DFT results

According to r2SCAN, P substituting for Al at the coincidence interface of NiAl(110) with O-terminated α-quartz SiO2(0001) (most stable site, one solute atom per 1.74 nm², matched at 15:8 surface cells, rotated by 30°, SiO2 strained by 2.9% and 0.8%) (remark: an idealized interface, with no sites tried inside the SiO2; the partner has distorted) has a shortest P-Ni distance from the solute of 2.24 Å, a shortest P-Al distance from the solute of 2.70 Å, a Bader charge of the P solute of -0.75 e and a Voronoi volume of the P solute of 12.6 Å³.